Simulation summary

Task: estimate the PBEsol on HSE06 geometries result for Ti(Al)–Li(Al) in wurtzite AlN (P63mc) (charge 0, spin 1/2, about Cs symmetry, nucleus: Li with 4 N at 1.94 to 2.34 Å, part of the defect, 2.34 Å from the atom with the most spin).
Answer: isotropic HFCC of ⁷Li -2.99 MHz, lithium-7 axial hyperfine parameter (A∥ − a_iso)/2 1.86 MHz, ⁷Li quadrupolar coupling constant CQ -0.30 MHz and spin density integrated over the atom's Voronoi cell 0.024 electrons

Task: estimate the PBEsol on HSE06 geometries result for Be on Ga's site next to Li on Ga's site in β-Ga2O3 (C2/m) (charge -2, spin 1/2, on the Ga site with 4 O at a mean 1.84 Å and the Ga site with 6 O at a mean 2.00 Å, about C1 symmetry, nucleus: Li with 6 O at 1.97 to 2.29 Å, part of the defect, 2.26 Å from the atom with the most spin).
Answer: isotropic HFCC of ⁷Li -0.87 MHz, lithium-7 axial hyperfine parameter (A∥ − a_iso)/2 1.37 MHz, ⁷Li quadrupolar coupling constant CQ -0.08 MHz and spin density integrated over the atom's Voronoi cell -0.003 electrons